LaCu2BiO2S2 (Cmm2, #35) by r²SCAN -> strong-absorption edge at α = 10 × 10⁴ cm⁻¹ 2.260 eV, reflectivity at 589 nm 30.86 %, n at 589 nm 3.493, 589 nm extinction coefficient 0.145, n at 193 nm 2.688, 193 nm extinction coefficient 2.024
copper tin zinc oxide (CuSnZn2O4) (Imm2, #44), at 4 GPa by r2SCAN+D3(BJ) -> theoretical energy gap 0.00 eV
C18H10Cl2N2O4 (P2_1/c, #14), at 6 GPa by rVV10 -> lowest zone-centre optic mode frequency (negative when imaginary) 54.51 cm^-1
Sr4N2HCl (R-3m, #166) by PET-OMAD-S (machine-learned potential) -> formation enthalpy -1.12 eV/atom
NbNi2 (Fd-3m) by r²SCAN -> theoretical energy gap 0.00 eV
Sr2As2O2Se3 (C2/m) by PBEsol -> mean atomic volume 21.5 Å³ per atom
Ni-Fe-Co compound Ni3Fe2Co (Cm, #8) by MACE-MPA-0 (machine-learned potential) -> bulk modulus K 180 GPa
BiSb3S6 (C2/c, #15) by PBEsol -> D_calc 5.556 g/cm^3, average nearest-neighbour interatomic distance 2.615 Å, cell length a 6.575 Å, unit-cell edge length b 19.21 Å, c-axis length 7.424 Å, lattice parameter β (conventional cell) 102.3 °
rubidium silver hafnium oxide (Rb2Ag2HfO4) (C222, #21) by r²SCAN -> m_e* 0.44 m0
sodium niobium selenide (NaNbSe2) (P-6m2, #187) by HISS+SOC -> elastic stiffness constant C33 134.9 GPa, elastic stiffness constant C44 26.78 GPa, Poisson's ratio (Hill) 0.261, longitudinal wave speed c_L in a polycrystal 4.735 km s⁻¹, shear sound speed (polycrystalline) 2.693 km s⁻¹, Debye temperature (elastic) 327.4 K
Mg-V-Co compound MgV4Co5 (P4/mmm, #123) by MS0 (remark: doubtful: it includes the strain energy of another functional's geometry) -> formation enthalpy -0.31 eV/atom
sodium thallium indium bromide (Na2TlInBr4) (Imma, #74) by PBEsol -> D_calc 4.664 g/cm^3, average nearest-neighbour interatomic distance 3.063 Å, cell length a 8.831 Å, unit-cell edge length b 8.839 Å, c-axis length 12.49 Å